- hydroxylated α-quartz SiO₂(101̄0) with 7.6 vicinal silanols nm⁻², etch step (*O)2SiF2 + HF(g) → (*O)SiF3 + *OH (HF breaking the Si-O back bond; once the site has reacted with 1 HF), lateral cell size: 1.31 nm²: r²SCAN+rVV10 (remark: charges from the smooth valence density) Bader charge on the reacting Si in the TS 3.28 e, Bader charge on the reacting O in the TS -1.56 e, Bader charge on the reacting F in the TS -0.79 e, Bader charge on the reacting H in the TS 0.69 e